rSCAN predicts that MoGeSi (I4mm, #107) has a density of states within about 0.4 eV of the Fermi level of 0.153 states/eV per atom.
PBE predicts that Mn3Fe3Si2 (P-6m2, #187) has a density of states within about 0.4 eV of the Fermi level of 1.079 states/eV per atom, a spin polarisation near the Fermi level of -4.48 % and a largest spin moment on one atom of 1.423 μB.
r2SCAN predicts that a V_Rh× center (next to 10 Pt and 2 Rh) in Pt5Rh3 (I4/mmm, #139) (32 atoms per supercell) has a density of states within about 0.4 eV of the Fermi level of 1.518 states/eV per atom.
PBE predicts that a F_H center (6-fold site) in ordered Hf0.5Zr0.5H2 (C2/m, #12) (25% F-doped) (remark: doubtful: the average over energy may be far from the value at the Fermi level itself, and can even change the other way) has a density of states within about 0.4 eV of the Fermi level of 0.235 states/eV per atom.
GFN1-xTB (tight binding) gives NbWS2Se2 (P3m1) a density of states within about 0.4 eV of the Fermi level of 0.522 states/eV per atom.
PBE gives a Pd_Co center in B2 CoFe (25% Pd-doped) (remark: doubtful) a density of states within about 0.4 eV of the Fermi level of 0.924 states/eV per atom and a spin polarisation near the Fermi level of -67.92 %.
PBE predicts that a N_C center (4-fold site) in WSiC2 (P6_3mc, #186) (1 out of 16) has a density of states within about 0.4 eV of the Fermi level of 0.417 states/eV per atom.
PBE gives FePd3Cu3Al (P-4m2, #115) a density of states within about 0.4 eV of the Fermi level of 0.591 states/eV per atom, a spin polarisation near the Fermi level of -56.22 % and a largest spin moment on one atom of 3.017 μB.
PBEsol gives a Ge_Si center (next to 2 Pd, 5 Si, 2 Ti and 3 Zr) in Zr2TiPdSi4 (Pm, #6) (12.5% Ge-doped) a density of states within about 0.4 eV of the Fermi level of 0.437 states/eV per atom.
PBEsol gives Hf3C2N (I4/mmm, #139) a density of states within about 0.4 eV of the Fermi level of 0.201 states/eV per atom.
PBEsol gives BaAlSi (P-6m2) a density of states within about 0.4 eV of the Fermi level of 0.544 states/eV per atom.
r2SCAN gives a S_Te center in NiAs-type ScTe (12.5% S-doped, under +1% (0001) epitaxial strain) a density of states within about 0.4 eV of the Fermi level of 0.680 states/eV per atom.
SCAN predicts that a Hf_Zr center in ZrWC2 (P-6m2, #187) (25% Hf-doped) has a density of states within about 0.4 eV of the Fermi level of 0.509 states/eV per atom.
PBE gives MoSiC2 (P6_3mc, #186) a density of states within about 0.4 eV of the Fermi level of 0.515 states/eV per atom.
PBEsol predicts that an Au_Rh center in RhAl3 (Pm-3m, #221) (1 out of 8) has a density of states within about 0.4 eV of the Fermi level of 0.347 states/eV per atom.
PW91 predicts that CoPt2NiSi4 (Pm) has a density of states within about 0.4 eV of the Fermi level of 0.287 states/eV per atom.